At the HSE06 on r2SCAN+rVV10 geometries level, an isolated slab with 8 metal-atom layers built from bulk non-polar Pbcn Hf0.5Zr0.5O2 in the (100) orientation (indices defined for lattice constants 4.9, 5.7, 5.2 Å, hafnium and zirconium occupying alternate planes, nothing adsorbed) (remark: not checked against measurements; the k-mesh can miss a band edge) shows an average ionization potential of the two surfaces of 8.33 eV, an EA (average of both surfaces) of 2.75 eV and a computed band gap Eg (counting any surface states) of 5.6 eV.
At the r2SCAN+rVV10 level, a free-standing (-101) film of 8 cation layers cut from monoclinic (P21/c) HfO2 (with 1 × (3 O replaced by 2 N) on each face per 35 Å² cell) (remark: not checked against measurements; the k-mesh can miss a band edge) shows an average ionization potential of the two surfaces of 6.47 eV, an EA (average of both surfaces) of 2.27 eV and a computed band gap Eg (counting any surface states) of 4.2 eV.
At the r2SCAN+rVV10 level, an isolated slab with 6 metal-atom layers built from bulk non-polar Pbcn ZrO2 in the (100) orientation (indexed with a = 5.0 Å, b = 5.6 Å, c = 5.2 Å, no adsorbates) (remark: not checked against measurements; the Pbcn crystal isn't quite a minimum; it may have no barrier to the lower form; only metastable; the k-mesh can miss a band edge) shows an ionization energy of the surface with the higher vacuum level of 7.06 eV, an ionisation potential referenced to the lower of the two faces' vacuum levels of 7.03 eV, a χ (face with higher E_vac) of 3.44 eV, an electron affinity χ at the face with the lower vacuum level of 3.41 eV and a computed band gap Eg (counting any surface states) of 3.6 eV.